[PBEsol] cesium lutetium sulfide (CsLuS2) in No. 166, (11-20) facet, d_slab = 5.9 Å: ionization potential = 3.89 eV
[optB86b-vdW] intermetallic TiAg in No. 129, (100) facet, d_slab = 4.3 Å: density of states within about 0.2 eV of the Fermi level = 1.337 states/eV per atom
[PBE0@PBE] magnesium zinc selenide (MgZnSe2) in No. 160: theoretical band gap = 3.34 eV
[PBE+D3(BJ)] In2 S1 Se1 in No. 186: lowest optical phonon at the zone centre (negative if imaginary) = 19.75 cm⁻¹
[PBEsol] zirconium tantalum niobium nitride (ZrTa2Nb3N6) in No. 8, neutral N vacancy (VN) (next to 3 Nb and 3 Ta), supercell of 36 atoms: density of states within about 0.4 eV of the Fermi level = 0.319 states/eV per atom
[PBE] D03 Fe3Al, (110) facet, d_slab = 8.1 Å: mean distance to the nearest neighbour = 2.456 Å, distance between the film's outermost nuclei = 6.528 Å, shortest distance between two atoms = 2.407 Å
[WC] GeSiN2O in Cm, F substituting for O (next to 2 Ge), 1 in 6: largest spin moment on one atom = 0.162 μB
[r2SCAN+D3(BJ)] ZnTiO3 in C2/m (remark: doubtful): electron effective mass = 0.91 m_e
[MACE-MPA-0 (machine-learned potential)] Ge1 O8 Si1 Zr2 in No. 82, Y dopant on a Zr site (YZr) (site 1 of 2), site fraction 1/4: substitution energy = 1.53 eV
[PBEsol] intermetallic Au3AgIn in No. 156: lattice constant a = 4.514 Å, lattice constant c = 5.605 Å
[HSE06] hafnium zirconium oxide (HfZrO4) in No. 7: theoretical widest gap near the Fermi level = 5.600 eV, theoretical gap between filled and empty levels = 5.600 eV
[PBE] gallium aluminum arsenide (Ga3Al2As5) in No. 160, neutral Ga vacancy (VGa) (site 2 of 3), vs. pure elements, 40 atoms/cell: formation energy = 3.25 eV
[r²SCAN] lithium cobalt phosphide (LiCo6P4) in No. 187: lattice constant a = 6.468 Å, lattice constant c = 3.316 Å
[LDA] SnPtS2Se2 in Pm (remark: doubtful: it includes the strain energy of another functional's geometry): formation energy = -0.46 eV/atom
[PBEsol] cadmium gold phosphide (CdAuP3) in No. 12: volume = 19.8 Å³/atom
[LDA] intermetallic TiReFeCo in No. 99, Hf dopant on a Ti site (HfTi), Hf doping level: 25%: density of states within about 0.4 eV of the Fermi level = 1.382 states/eV per atom, spin polarisation near the Fermi level = -3.83 %, largest spin moment on one atom = 0.298 μB